DFT results

formula  case  functional  d(Ti–O) at the TS (bond formed) [angstrom]  d(Cl–W) at the TS (bond formed) [angstrom]  d(Ti–Cl) at the TS (bond cleaved) [angstrom]  lower bound on the size of the imaginary frequency along the reaction coordinate at the TS [cm-1]
clean (001) facet of monoclinic WO3  reaction TiCl4 → TiCl3* + Cl* (dissociative adsorption), 1.08 nm² cell  r2SCAN+rVV10  1.83  2.49  3.10  51